1. amorphous InGaZnO4 (cooled at 270 K/ps), O atom (bonded to 1 In, 1 Ga and 1 Zn; 2.71 Å from the defect) at interstitial H (charge +1; as a hydroxyl; nearest metals Zn at 2.4 Å, Zn at 2.5 Å, Ga at 2.6 Å, In at 2.8 Å and Zn at 2.8 Å): HSE06 on r²SCAN geometries (remark: such values missed their lab check; a learned potential made the glass; includes a lasting rearrangement of the glass) ¹⁷O quadrupolar coupling constant C_Q 4.77 MHz
2. methylated amorphous SiO2 (a model of SiOCH), with 2.8 Si-CH3 and 1.4 OH per nm², reaction O-H* + B2H6 → O-BH2* + BH3* + H2 (with further changes of bonds), 1.45 nm² cell: rev-vdW-DF2//r²SCAN+rVV10 (remark: r2SCAN+rVV10 missed its lab check on barriers; one patch of a glass that a learned potential made; other bonds change too; the slab may have a lower form) activation barrier from the adsorbed state 1.13 eV, transition-state energy relative to the separated reactants 0.73 eV